| compound | space group | theory | mean linear thermal expansion at 300 K by r2SCAN [10⁻⁶/K] | mean linear thermal expansion from 300 to 1000 K by r2SCAN [10⁻⁶/K] | mean Grüneisen parameter at 300 K by r2SCAN | thermal pressure coefficient at 300 K by r2SCAN [MPa/K] |
|---|---|---|---|---|---|---|
| tetragonal Pd6As | P4/mmm | r2SCAN, quasi-harmonic to first order | 12.2 | 12.8 | 2.35 | 6.05 |